Calculated properties

[DFT-LDA] C15 ScNi₂: site-resolved spin magnetic moment of Sc = 0.00 μ_B, site-resolved spin magnetic moment of Ni = 0.00 μ_B